Q: What does transition-state theory on r²SCAN+rVV10 give for the reaction [C5H8O2]H* + RuO4 → [C5H8O2]ORuO2(OH)* at a full inhibitor layer of pivalic acid (bound by tBuCOOH → C5H9O2* + ½ H2; 3.9 per nm²) on clean (100) surface of TiN (1.78 nm² supercell, gas pressure 10 Pa) (remark: not checked against measurements; an unconfirmed saddle; each molecule is taken to wait as the bound ion; its electronic state is in doubt; the adsorbed precursor is ionized, so this holds only at about one per cell; the reference layer relaxed to a lower form; with estimated vibrations)?
A: The log10 of the net rate per site in s⁻¹, ignoring competing reactions (250 °C) is -5.2.

Q: What does transition-state theory on optB88-vdW//r²SCAN+rVV10 give for the reaction C4H10O3P* + H2O → BuPO3H2 + OH* at a full inhibitor layer of butylphosphonic acid (bound by BuPO3H2 → PC4H10O3* + ½ H2; 4.8 per nm²) on clean (111) surface of platinum (1.67 nm² supercell, gas pressure 10 Pa) (remark: r2SCAN+rVV10 missed its lab check on layers' densities and losses; a higher saddle may lie on the way; other bonds change too)?
A: The log10 of the net rate per site in s⁻¹, ignoring competing reactions (150 °C) is -21.0, the log10 of the net rate per site in s⁻¹, ignoring competing reactions (250 °C) is -15.0, the log10 of the net rate per site in s⁻¹, ignoring competing reactions (350 °C) is -11.0 and the log10 of the net rate per site in s⁻¹, ignoring competing reactions (450 °C) is -8.2.

Task: estimate the transition-state theory on optB88-vdW//r²SCAN+rVV10 result for the reaction [C4H9S]* + LaCp3 → C5H5* + [C4H9S]La(C5H5)2 (LaCp3 = tris(cyclopentadienyl)lanthanum) at a full inhibitor layer of butanethiol (bound by BuSH → C4H9S* + ½ H2; 6.1 per nm²), less one molecule per cell, on clean (110) surface of tungsten (1.48 nm² supercell, gas pressure 10 Pa) (remark: not checked against measurements; from a constrained structure, not a true saddle; the final products' energy is unknown; the reference layer relaxed to a lower form; with estimated vibrations).
Answer: log10 of the net rate per site in s⁻¹, ignoring competing reactions (150 °C) -48.7, log10 of the net rate per site in s⁻¹, ignoring competing reactions (250 °C) -39.9 and log10 of the net rate per site in s⁻¹, ignoring competing reactions (350 °C) -33.9

Q: What does transition-state theory on rev-vdW-DF2//r²SCAN+rVV10 give for the reaction O-H* + Hf(NMe2)4 → O-Hf(NMe2)3* + HNMe2 (Hf(NMe2)4 = tetrakis(dimethylamido)hafnium) at a full inhibitor layer of (dimethylamino)trimethylsilane (bound by SiMe3(NMe2) + H* → SiC3H9* + C2H7N; 2.8 per nm²) on hydroxylated (0001) surface of wurtzite ZnO with 5.6 bridging OH groups per nm² (1.44 nm² supercell, gas pressure 10 Pa) (remark: not checked against measurements; the polar slab has an unscreened field; with estimated vibrations)?
A: The log10 of the net rate per site in s⁻¹, ignoring competing reactions (150 °C) is -41.8, the log10 of the net rate per site in s⁻¹, ignoring competing reactions (250 °C) is -35.2 and the log10 of the net rate per site in s⁻¹, ignoring competing reactions (350 °C) is -30.8.

Task: estimate the transition-state theory on rev-vdW-DF2//r²SCAN+rVV10 result for the reaction [C4H9S]* + Ru(EtCp)2 → EtCp* + [C4H9S]Ru(EtCp) (Ru(EtCp)2 = bis(ethylcyclopentadienyl)ruthenium) at a full inhibitor layer of butanethiol (bound by BuSH → C4H9S* + ½ H2; 5.7 per nm²) on O-precovered Ru(0001) (θ = 0.25 ML, hcp hollows, 2×2 structure) (1.76 nm² supercell, gas pressure 10 Pa) (remark: not checked against measurements; a surface atom is drawn up, over an unknown barrier; from a constrained structure, not a true saddle; the final products' energy is unknown; with estimated vibrations).
Answer: log10 of the net rate per site in s⁻¹, ignoring competing reactions (150 °C) -91.9, log10 of the net rate per site in s⁻¹, ignoring competing reactions (250 °C) -74.4 and log10 of the net rate per site in s⁻¹, ignoring competing reactions (350 °C) -62.5

Q: What does transition-state theory on rev-vdW-DF2//r²SCAN+rVV10 give for the reaction CoCp2 → C10H9Co* + H* (by C-H scission, and then H2O leaves to the gas, taking the surface's OH with it; CoCp2 = bis(cyclopentadienyl)cobalt) on model ruthenium native oxide, disordered RuO2 on Ru(0001), OH density 3.8 per nm² (1.57 nm² supercell, gas pressure 10 Pa) (remark: this method missed its lab check on sticking probabilities; an upper limit; crowded by its periodic images; its electronic state is in doubt; one patch of a glass that a learned potential made; the adsorbed molecule is an ion)?
A: The log10 of the net rate per site in s⁻¹, ignoring competing reactions (150 °C) is -2.6, the log10 of the net rate per site in s⁻¹, ignoring competing reactions (250 °C) is 0.2, the log10 of the net rate per site in s⁻¹, ignoring competing reactions (350 °C) is 2.1 and the log10 of the net rate per site in s⁻¹, ignoring competing reactions (450 °C) is 2.6.

Q: What does transition-state theory on rev-vdW-DF2//r²SCAN+rVV10 give for the reaction Ru(EtCp)2 → C14H17Ru* + H* (by C-H scission; Ru(EtCp)2 = bis(ethylcyclopentadienyl)ruthenium) at a full inhibitor layer of 1-hexene (bound by BuCHCH2 → C6H11* + ½ H2; 2.7 per nm²), less one molecule per cell, on bare Cu(111) (1.48 nm² cell, gas at 10 Pa) (remark: not checked against measurements; an unconfirmed saddle; assumes that the H is carried off; with estimated vibrations)?
A: The log10 of the net rate per site in s⁻¹, ignoring competing reactions (150 °C) is -3.1, the log10 of the net rate per site in s⁻¹, ignoring competing reactions (250 °C) is -2.6 and the log10 of the net rate per site in s⁻¹, ignoring competing reactions (350 °C) is -2.2.

Q: What does transition-state theory on HSE06-D3(BJ)//r²SCAN+rVV10 give for the reaction O-H* + Ru(tmm)(CO)3 → O-Ru(CO)3(tmm·H)* (Ru(tmm)(CO)3 = tricarbonyl(trimethylenemethane)ruthenium) at a full inhibitor layer of ethanol (bound by EtOH + OH* → C2H5O* + H2O; 5.7 per nm²), less one molecule per cell, on wurtzite CoO(0001) with 5.7 bridging OH per nm² (a model of cobalt's native oxide) (1.40 nm² cell, gas at 10 Pa) (remark: not checked against measurements; a higher saddle may lie on the way; a product has no bond to the surface, and might desorb; a surface atom is drawn up, over an unknown barrier; from a constrained structure, not a true saddle; other bonds change too; the constraint may raise the top; the product can fall back, so it assumes a further step that takes 1 s; with estimated vibrations)?
A: The log10 of the net rate per site in s⁻¹, ignoring competing reactions (150 °C) is -34.7, the log10 of the net rate per site in s⁻¹, ignoring competing reactions (250 °C) is -28.2 and the log10 of the net rate per site in s⁻¹, ignoring competing reactions (350 °C) is -23.9.

Task: estimate the transition-state theory on optB88-vdW//r²SCAN+rVV10 result for the reaction [C4H9S]* + Ru(EtCp)2 → EtCp* + [C4H9S]Ru(EtCp) (Ru(EtCp)2 = bis(ethylcyclopentadienyl)ruthenium) at a full inhibitor layer of butanethiol (bound by BuSH → C4H9S* + H*; 4.4 per nm²), less one molecule per cell, on bare Pnma-NiSi(010) (b < a, c) (1.13 nm² supercell, gas pressure 10 Pa) (remark: not checked against measurements; from a constrained structure, not a true saddle; the reference layer relaxed to a lower form; the slab has a lower form; with estimated vibrations).
Answer: log10 of the net rate per site in s⁻¹, ignoring competing reactions (150 °C) -33.2, log10 of the net rate per site in s⁻¹, ignoring competing reactions (250 °C) -27.1 and log10 of the net rate per site in s⁻¹, ignoring competing reactions (350 °C) -23.0

Q: What does transition-state theory on optB88-vdW//r²SCAN+rVV10 give for the reaction O-[C3H9Si]* + TiI4 → O-TiI3* + [C3H9Si]I at a full inhibitor layer of (dimethylamino)trimethylsilane (bound by SiMe3(NMe2) + H* → SiC3H9* + C2H7N; 2.8 per nm²) on amorphous SiO2 with 4.1 OH/nm² (1.45 nm² supercell, gas pressure 10 Pa) (remark: not checked against measurements; one patch of a glass that a learned potential made; the slab has a lower form; with estimated vibrations)?
A: The log10 of the net rate per site in s⁻¹, ignoring competing reactions (250 °C) is -19.1, the log10 of the net rate per site in s⁻¹, ignoring competing reactions (400 °C) is -15.3 and the log10 of the net rate per site in s⁻¹, ignoring competing reactions (550 °C) is -12.9.

Q: What does transition-state theory on rev-vdW-DF2//r²SCAN+rVV10 give for the reaction O-H* + Hf(NMe2)4 → O-Hf(NMe2)3* + HNMe2 (Hf(NMe2)4 = tetrakis(dimethylamido)hafnium) at a full inhibitor layer of phenylphosphonic acid (bound by PhPO3H2 + OH* → PC6H5O3* + H* + H2O; 3.3 per nm²), less one molecule per cell, on amorphous HfO2 with 6.7 OH/nm² (1.19 nm² supercell, gas pressure 10 Pa) (remark: not checked against measurements; one patch of a glass that a learned potential made; with estimated vibrations)?
A: The log10 of the net rate per site in s⁻¹, ignoring competing reactions (150 °C) is -4.5, the log10 of the net rate per site in s⁻¹, ignoring competing reactions (250 °C) is -4.7 and the log10 of the net rate per site in s⁻¹, ignoring competing reactions (350 °C) is -4.8.

Task: estimate the transition-state theory on HSE06-D3(BJ)//r²SCAN+rVV10 result for the reaction O-H* + AsH3 → O-AsH2* + H2 (with that O pulled off the surface in the product's settled form, so that the unit has no bond to the surface) on amorphous Al2O3 with 7.2 OH per nm² (1.11 nm² cell, gas at 10 Pa) (remark: r2SCAN+rVV10 missed its lab check on sticking probabilities; a lower path may exist; a product has no bond to the surface, and might desorb; includes a surface proton's move; one patch of a glass that a learned potential made; the slab has a lower form).
Answer: log10 of the net rate per site in s⁻¹, ignoring competing reactions (150 °C) -18.0, log10 of the net rate per site in s⁻¹, ignoring competing reactions (250 °C) -14.5, log10 of the net rate per site in s⁻¹, ignoring competing reactions (350 °C) -12.1 and log10 of the net rate per site in s⁻¹, ignoring competing reactions (450 °C) -10.4

Task: estimate the transition-state theory on rev-vdW-DF2//r²SCAN+rVV10 result for the reaction C5H14NSi* + H2O → SiMe3(NMe2) + OH* at a full inhibitor layer of (dimethylamino)trimethylsilane (bound by SiMe3(NMe2) → SiC5H14N* + ½ H2; 2.0 per nm²) on clean (0001) surface of cobalt (1.47 nm² supercell, gas pressure 10 Pa) (remark: r2SCAN+rVV10 missed its lab check on layers' densities and losses).
Answer: log10 of the net rate per site in s⁻¹, ignoring competing reactions (150 °C) -2.0, log10 of the net rate per site in s⁻¹, ignoring competing reactions (250 °C) -1.3, log10 of the net rate per site in s⁻¹, ignoring competing reactions (350 °C) -0.8 and log10 of the net rate per site in s⁻¹, ignoring competing reactions (450 °C) -0.4

Task: estimate the transition-state theory on optB88-vdW//r²SCAN+rVV10 result for the reaction Mo(C6H6)2 → C12H11Mo* + H* (by C-H scission, and then H2O leaves to the gas, taking the surface's OH with it) on amorphous MoO3 with 4.1 OH per nm² (a model of molybdenum's native oxide) (1.46 nm² cell, gas at 10 Pa) (remark: r2SCAN+rVV10 missed its lab check on sticking probabilities; a higher saddle may lie on the way; a lower path may exist; a structure isn't fully relaxed; an upper limit; its electronic state is in doubt; one patch of a glass that a learned potential made; other bonds change too; the path was followed in a higher electronic state).
Answer: log10 of the net rate per site in s⁻¹, ignoring competing reactions (150 °C) 1.2, log10 of the net rate per site in s⁻¹, ignoring competing reactions (250 °C) 4.0, log10 of the net rate per site in s⁻¹, ignoring competing reactions (350 °C) 4.1 and log10 of the net rate per site in s⁻¹, ignoring competing reactions (450 °C) 4.1

Q: What does transition-state theory on r²SCAN+rVV10 give for the reaction [C6H6N]* + Si(OH)(OtBu)3 → OH* + [C6H6N]Si(OtBu)3* (Si(OH)(OtBu)3 = tris(tert-butoxy)(hydroxy)silane) at a full inhibitor layer of aniline (bound by aniline → C6H6N* + ½ H2; 2.6 per nm²), less one molecule per cell, on clean (110) surface of molybdenum (1.54 nm² supercell, gas pressure 10 Pa) (remark: not checked against measurements; the product can fall back, so it assumes a further step that takes 1 s; with estimated vibrations)?
A: The log10 of the net rate per site in s⁻¹, ignoring competing reactions (150 °C) is -3.7, the log10 of the net rate per site in s⁻¹, ignoring competing reactions (250 °C) is -4.4 and the log10 of the net rate per site in s⁻¹, ignoring competing reactions (350 °C) is -6.3.

Task: estimate the transition-state theory on HSE06-D3(BJ)//r²SCAN+rVV10 result for the reaction [C2H3O2]* + MoCp2H2 → H* + [C2H3O2]MoH(C5H5)2 (MoCp2H2 = bis(cyclopentadienyl)dihydridomolybdenum) at a full inhibitor layer of acetic acid (bound by AcOH + NH2* → C2H3O2* + NH3; 4.3 per nm²) on a-Si3N4 surface bearing 4.3 NH2 groups and 4.3 NH groups per nm² (1.16 nm² supercell, gas pressure 10 Pa) (remark: not checked against measurements; its edge-sharing tetrahedra may be unusually reactive; one patch of a glass that a learned potential made; the slab has a lower form; with estimated vibrations).
Answer: log10 of the net rate per site in s⁻¹, ignoring competing reactions (150 °C) -30.4, log10 of the net rate per site in s⁻¹, ignoring competing reactions (250 °C) -24.9 and log10 of the net rate per site in s⁻¹, ignoring competing reactions (350 °C) -21.1

Task: estimate the transition-state theory on optB88-vdW//r²SCAN+rVV10 result for the reaction Zr(NMe2)4 → Zr(NMe2)4* (between the inhibitors; Zr(NMe2)4 = tetrakis(dimethylamido)zirconium) at a full inhibitor layer of butanethiol (bound by BuSH + OH* → C4H9S* + H2O; 3.0 per nm²), less one molecule per cell, on hydroxylated monoclinic ZrO2 (-111) surface with a bridging OH density of 4.5 nm⁻² (1.33 nm² supercell, gas pressure 10 Pa) (remark: not checked against measurements; a lower path may exist; from a constrained structure, not a true saddle; the product can fall back, so it assumes a further step that takes 1 s; the top may be a constrained point on the way into the layer; with estimated vibrations).
Answer: log10 of the net rate per site in s⁻¹, ignoring competing reactions (150 °C) 0.5, log10 of the net rate per site in s⁻¹, ignoring competing reactions (250 °C) -3.6 and log10 of the net rate per site in s⁻¹, ignoring competing reactions (350 °C) -6.5

Q: What does transition-state theory on optB88-vdW//r²SCAN+rVV10 give for the reaction MoCl5 → MoCl4* + Cl* at a full inhibitor layer of aniline (bound by aniline → C6H6N* + H*; 3.6 per nm²) on pristine Si–Co–Si trilayer-terminated CoSi2(111) (1.10 nm² supercell, gas pressure 10 Pa) (remark: not checked against measurements; an unconfirmed saddle; the adsorbed precursor is ionized, so this holds only at about one per cell; the product can fall back, so it assumes a further step that takes 1 s; with estimated vibrations)?
A: The log10 of the net rate per site in s⁻¹, ignoring competing reactions (250 °C) is 0.5, the log10 of the net rate per site in s⁻¹, ignoring competing reactions (400 °C) is -2.8 and the log10 of the net rate per site in s⁻¹, ignoring competing reactions (550 °C) is -4.9.